Calculated properties

Bi2Ba2O5 [P21/c, No. 14] by r2SCAN+rVV10 → density 7.79 g/cm³, energy above competing phases -37 meV/atom, cohesive energy 4.80 eV/atom
double perovskite MnNiNd2O6 by r2SCAN+U → density 7.23 g/cm³, energy above competing phases -49 meV/atom
TaFeP [Pnma] by r2SCAN+rVV10 → density 12.00 g/cm³, energy above competing phases -68 meV/atom, cohesive energy 6.37 eV/atom, states at Fermi level 0.23 per eV per atom
FeTa4P [P4/mcc, No. 124] by r2SCAN → density 14.37 g/cm³, energy above competing phases 148 meV/atom, cohesive energy 7.02 eV/atom, states at Fermi level 0.46 per eV per atom; vs measured: density 14.45 g/cm³ (Nb4CoSi type, X-ray density, X-ray diffraction)
RhTa [P4/mmm, No. 123] by r2SCAN → density 15.10 g/cm³, energy above competing phases 23 meV/atom, cohesive energy 7.20 eV/atom, states at Fermi level 0.71 per eV per atom
SnPt2 [I4/mmm, No. 139] by r2SCAN → density 14.61 g/cm³, energy above competing phases 58 meV/atom, cohesive energy 5.28 eV/atom, states at Fermi level 0.33 per eV per atom
Zn2BaO3 [Cmcm, No. 63] by r2SCAN → density 6.54 g/cm³, energy above competing phases 47 meV/atom, cohesive energy 4.24 eV/atom
Sc2CBi [P63/mmc] by PBEsol → density 7.05 g/cm³, energy above competing phases -57 meV/atom, states at Fermi level 0.29 per eV per atom